With r2SCAN with spin-orbit coupling, we obtain for InGeTe (No. 166) an inversion energy by r2SCAN (negative if inverted) of -0.17 eV.
Calculations on the Li$_4$Ca$_3$Ge$_2$N$_6$(111) surface (No. 12) with r2SCAN yield a surface energy of 1.12 J/m2.